{"formula": "gas-phase bond fission of SnF4(NH3) yielding SnF3(NH3) + F", "xc": "CCSD(T)//ωB97X-D3(BJ)", "remark": "not checked against measurements", "D_0 [eV]": 4.94}
{"formula": "adsorbed OH on the iridium (211) surface already bearing 1.6 methylcyclopentadienyl groups per square nanometer", "case": "slab area 1.82 × 10⁻¹⁴ cm² per cell", "xc": "optB88-vdW//rev-vdW-DF2", "remark": "the same calculation in rev-vdW-DF2 missed its lab check on clean surfaces", "formation energy relative to H2O(g) and H2(g) [eV]": -0.65}
{"formula": "α-cristobalite SiO2(101) with 4.9 F per nm²", "case": "etch step (*O)3SiF + CF3(g) → (*O)2SiF(CF3) + *O• (CF3• breaking the Si-O back bond, from the Si side), 1.63 nm² cell", "xc": "r2SCAN+rVV10", "change in surface-normal dipole per cell with products adsorbed vs. the pre-reaction surface (outward positive) [e Å]": -0.13}
{"formula": "GaAs (gallium monoarsenide)", "case": "oxygen substituting for arsenic (O(As)), N↑ − N↓ equivalent to 1 μB at q = 0 and 0 μB at q = -1", "xc": "r2SCAN meta-GGA", "remark": "one charge is never the lowest (negative U); one vibration describes it poorly; from an extrapolated curve; such barriers missed their lab check, and real ones can be far lower", "Marcus activation energy for electron capture by the defect in charge state 0 [eV]": 0.05, "classical barrier for hole capture at charge state -1 (configuration-coordinate diagram) [eV]": 0.02, "ΔEb for h⁺ capture (Marcus), initial charge state -1 [eV]": 0.00}
{"formula": "bare NiAl(110) surface", "case": "ordered monolayer of the carboxylic acid C3H6O2 (R-COOH → RCOO* + ½ H2, R = ethyl), molecular coverage 3.46 nm⁻², 2 per periodic cell", "xc": "rev-vdW-DF2", "remark": "not checked against measurements", "energy of reaction per attached molecule starting from the unfunctionalised substrate and the gas (negative if downhill) [eV]": -1.62, "area-normalized reaction energy with respect to the uncoated substrate and the vapor (negative values favorable) [eV/nm²]": -5.6, "work function of the surface without the monolayer [eV]": 4.91}
{"formula": "vitreous Ga2O3", "case": "reaction Ga-O + NH3 → Ga-NH2 + H-O of one molecule with one Ga-O bond, for one representative 1.88 Å Ga–O bond, attacked Ga coordinated by 4 O, leaving O by 3 Ga, at 123° and 136° to the breaking bond", "xc": "r2SCAN on r2SCAN+rVV10 geometries", "remark": "barely checked against measurements; a learned potential made the glass; other bonds change too; probably about 0.2 eV too low, to judge by coupled cluster on molecules; the search is unsure in glasses with a metal; the attacked bond doesn't fully break", "ETS (vs. free gas + empty glass) [eV]": 2.33}
{"formula": "Ta (elemental tantalum)", "sg": "Im-3m, cubic", "case": "vacancy-mediated silver diffusion on the tantalum sublattice, path: the lowest for long-range travel", "xc": "r2SCAN meta-GGA", "remark": "the same calculation in PBEsol missed its lab check", "ΔVm (> 0 if the migration barrier rises under compression) [Å^3]": 1.6, "dE_m/dε for in-plane biaxial strain, (110) plane (ε > 0 in tension, min. over orientations) [meV/%]": -54, "biaxial strain sensitivity of the activation energy for migration, (110) plane, tension positive, signed maximum over orientations [meV/%]": 15, "strain derivative of the migration barrier for uniaxial stress along [100] (tensile strain positive) [meV/%]": -5}
{"formula": "amorphous 2:3:1 indium-gallium-zinc oxide", "case": "O atom (bonded to 1 In and 2 Ga at 1.84 to 2.14 Å), undefected host, quenched structure no. 8", "xc": "HSE06 on r2SCAN geometries", "remark": "such values missed their lab check; a learned potential made the glass", "nuclear quadrupole coupling constant C_Q of ¹⁷O [MHz]": 5.66}
{"formula": "diamond cubic Si", "sg": "Fd-3m", "case": "Au on Si's site next to Sb on Si's site, charge +1, spin 1/2, about Cs symmetry, nucleus: Si with 3 Si at 2.32 to 2.35 Å and 1 Au at 2.42 Å, with the most spin", "xc": "PBEsol on HSE06 geometries", "remark": "the ground state is unsure; the isotropic part lacks core polarization", "²⁹Si Fermi contact term [MHz]": -59.3, "axial component b of the ²⁹Si hyperfine tensor (A∥ = a + 2b) [MHz]": -24.8}
{"formula": "amorphous 3:1:1 indium-gallium-zinc oxide", "case": "O atom (bonded to 3 In; 3.96 Å from the defect) at interstitial H (charge -1; as H on metal; nearest metals In at 1.9 Å, In at 2.0 Å, Zn at 2.7 Å, Ga at 2.9 Å and In at 3.4 Å)", "xc": "HSE06 on r2SCAN geometries", "remark": "such values missed their lab check; a learned potential made the glass; usually not the lowest form at this charge", "nuclear quadrupole coupling constant C_Q of ¹⁷O [MHz]": 5.74}
{"formula": "amorphous 2:1:3 indium-gallium-zinc oxide", "case": "O atom (of a hydroxyl; neighbours Zn at 2.00 Å (which has 4 O), In at 2.16 Å (6 O), In at 2.29 Å (5 O); H at 1.010 Å; 1.01 Å from the defect) at interstitial H (charge -1; as a hydroxyl; nearest metals Zn at 2.5 Å, Zn at 2.6 Å, Zn at 2.6 Å, Ga at 2.7 Å and In at 2.7 Å)", "xc": "LAK on r2SCAN geometries", "remark": "such values missed their lab check; a learned potential made the glass; it may ionize in a larger cell; metals trap two of the electrons, and in HSE06 such forms are almost never as stable as charge +1", "nuclear quadrupole coupling constant C_Q of ¹⁷O [MHz]": -3.67, "EFG asymmetry parameter η": 0.16}
{"formula": "2H-MoS2 (P63/mmc) with I on 2.08% of the S sites (7.7×10²⁰ cm⁻³)", "case": "bulk layered crystal, periodic array of neutral dopants, at the undoped r2SCAN+rVV10 lattice, no spin-orbit coupling", "xc": "TASK on r2SCAN+rVV10 geometries", "remark": "not checked against measurements; its carriers are neither clearly free nor bound", "calculated mean energy of the in-gap dopant band (majority spin, VBM = 0) [eV]": 1.10, "calculated bottom of the majority-spin impurity band in the band gap, measured from the valence band maximum [eV]": 0.88, "calculated energy above Ev of the top of the majority-spin impurity band in the band gap [eV]": 1.21, "electron occupancy of the in-gap impurity band in the majority-spin channel [%]": 46, "I-projected weight of the in-gap impurity band (majority spin) [%]": 10, "weight of the majority-spin in-gap impurity band on the neighbors of I [%]": 54}
{"formula": "Rh_i in amorphous TiO2", "case": "charge q = +3, average of all cells", "xc": "r2SCAN meta-GGA", "remark": "a learned potential made the glass", "Bader charge of Rh at the migration saddle point [e]": 1.29, "total magnetization at the diffusion saddle point [μ_B]": 0.0, "NN distance of Rh (migration transition state, TS) [Å]": 1.92, "strain energy of the amorphous host at the migration saddle point [eV]": 5.44}
{"formula": "RuCp2 adsorbed on Ge(111), with one H on each top Ge atom", "case": "coverage 0.80 per nm², intact", "xc": "r2SCAN+rVV10", "minimum non-bonding separation of adsorbate Ru from surface H [Å]": 3.02}
{"formula": "InAl3P4", "sg": "P-43m", "case": "Pt on In's site, an ordered alloy, with the pure elements as reservoirs", "xc": "r2SCAN with HSE06 band edges", "remark": "not checked against measurements", "midgap formation energy [eV]": 1.76, "lowest-formation-energy charge state at midgap [e]": 0.00}
{"formula": "cubic Y2O3", "sg": "Ia-3", "case": "Sc on Y's site, charge +1, spin 1/2, on the Y site with 6 O at a mean 2.28 Å, about C1 symmetry, nucleus: O with 1 Sc at 2.18 Å and 3 Y at 2.27 to 2.38 Å, 2.85 Å from the atom with the most spin", "xc": "DD-PBE0 on HSE06 geometries", "a_iso(¹⁷O) [MHz]": -7.82, "axial component of the ¹⁷O hyperfine tensor, (A∥ − A_iso)/2 [MHz]": -9.66, "nuclear quadrupole coupling constant of ¹⁷O [MHz]": 1.35, "Voronoi atomic spin population ρ [electrons]": 0.055}
{"formula": "WSe2 (tungsten(IV) selenide)", "case": "W recoil, 2H, bonded to 6 Se, 150-atom periodic cell, 0 K, lattice optimised with r2SCAN+rVV10, four-index PKA direction [1 -0.71 -0.29 -0.73], 24° from the closest bond, path 1.0 Å from the Se atom lying 2.3 Å ahead", "xc": "r2SCAN molecular dynamics", "maximum displacement of the primary knock-on atom after a recoil of 6.91 eV [Å]": 0.81, "maximum displacement of the primary knock-on atom after a recoil of 11.9 eV [Å]": 1.18, "maximum displacement of the primary knock-on atom after a recoil of 17.2 eV [Å]": 2.63, "maximum displacement of the primary knock-on atom after a recoil of 20.6 eV [Å]": 3.09, "maximum displacement of the primary knock-on atom after a recoil of 24.8 eV [Å]": 4.26, "maximum displacement of the primary knock-on atom after a recoil of 27.1 eV [Å]": 4.27}
{"formula": "amorphous 4:2:3 indium-gallium-zinc oxide", "case": "Zn atom (bonded to 5 O; 3.48 Å from the defect) at an O vacancy (charge 0; the missing O was bonded to 1 In, 1 Ga and 1 Zn; nearest metals Ga at 1.7 Å, Zn at 1.9 Å, In at 2.4 Å, Zn at 3.0 Å and Zn at 3.5 Å)", "xc": "r2SCAN meta-GGA", "remark": "not checked against measurements; a learned potential made the glass; with the core hole its sign may differ", "initial-state ΔBE(Zn 1s) vs. the Zn mean in the defect-free film [eV]": -0.03, "defect-induced initial-state shift in the Zn 1s binding energy of the same atom [eV]": -0.04}
{"formula": "amorphous Ga-Zn-O with Ga:Zn = 1:2", "case": "O atom (neighbours Zn at 1.95 Å (which has 4 O), Zn at 1.98 Å (4 O), Zn at 2.01 Å (4 O), Zn at 2.02 Å (3 O); 3.26 Å from the defect) at an O vacancy (charge 0; the missing O was bonded to 4 Zn; nearest metals Zn at 1.5 Å, Zn at 1.6 Å, Zn at 1.9 Å, Zn at 2.2 Å and Zn at 3.1 Å)", "xc": "HSE06 on r2SCAN geometries", "remark": "such values missed their lab check; a learned potential made the glass", "nuclear quadrupole coupling constant C_Q of ¹⁷O [MHz]": 3.67, "EFG asymmetry parameter η": 0.81}
{"formula": "substitutional Mo (Ni site) at the (101) twin boundary of NiSi in the MnP structure", "case": "solute concentration per unit boundary area: 0.99 nm⁻²", "xc": "GGA-PBEsol", "remark": "not checked against measurements; a lower structure may exist", "E_seg (best site, relative to the matching site in bulk NiSi, negative if bound) [eV]": -0.12}
{"formula": "amorphous In-Ga oxide (In:Ga = 1:5)", "case": "H on metal at interstitial H (charge -1)", "xc": "HSE06 on r2SCAN geometries", "remark": "such values missed their lab check, which had only other elements; a learned potential made the glass; some sites include a lasting rearrangement of the glass; most sites probably have a lower form", "²H quadrupole coupling constant magnitude C_Q averaged over the 9 sites where the ²H bonds to 1 In and 1 Ga [MHz]": 0.068}
{"formula": "P on Ni's site in amorphous Ni60Nb40", "case": "mean over sites", "xc": "r2SCAN meta-GGA", "remark": "this method missed its lab check; a learned potential made the glass; some hops differ from the host atom's; only 2 sites gave a value; sites were chosen for an easy hop of the host's atom", "Q − Q_self for the vacancy hop, with Ni as the self-diffusing atom (barrier difference less binding) [eV]": -0.29}
{"formula": "amorphous In-Ga oxide (In:Ga = 1:2)", "case": "In atom (neighbours O at 2.07, 2.07, 2.11, 2.12 and 2.42 Å; nearest metal Ga at 3.16 Å; 4.35 Å from the defect) at an O vacancy with one H 2.4 Å away (charge 0; as H on metal; the missing O was bonded to 2 In and 1 Ga; the metals nearest to the vacant site are Ga at 1.7 Å, In at 2.0 Å, In at 2.6 Å, In at 3.1 Å and Ga at 3.5 Å)", "xc": "HSE06 on r2SCAN geometries", "remark": "a learned potential made the glass; this form is never the stable one in HSE06", "l = 0 component of the spin population in the atom's PAW augmentation sphere [electrons]": 0.003, "p-projected spin density integrated over the atomic PAW sphere [electrons]": 0.001, "l = 2 spin population in the atom's PAW augmentation sphere [electrons]": 0.000}
{"formula": "intermediate in the aqueous cleavage of the Si-N bond of Si(NH2)2(OH)-N(SiH3)2 (a cluster model of silicon nitride) by water (helped by NH3)", "case": "3 further explicit waters, etchant at 1 mol/L, associative path; at this point: adduct", "xc": "B3LYP-D4/C-PCM", "Si(central)–N(leaving) bond length [Å]": 1.773}